Formula	Space group	Functional	Cell volume per atom [Å³/atom]
AgMnF3	R-3c	r²SCAN	13
ZnTl2S4	Fd-3m, cubic	HSE06+D3	22
Eu2MgH2O2	I4/mmm	r2SCAN+rVV10	14
PdSrF4	P4_2/mmc, tetragonal	r²SCAN	17
Pt3Tc	Pm-3m, cubic	r²SCAN	15
Li4BrCl3	I-42m	r2SCANh	22
InZnLa	P6_3/mmc, hexagonal	r²SCAN	26
Heusler SnPd2Gd	-	PBE	20
Co8S7	Amm2	r²SCAN	18
La2TeI2	R-3m, rhombohedral	r2SCAN+rVV10	38
ZrY3Sb5	P6_3/mcm, hexagonal	r²SCAN	26
Pb(OH)2	P21	r2SCAN+rVV10	12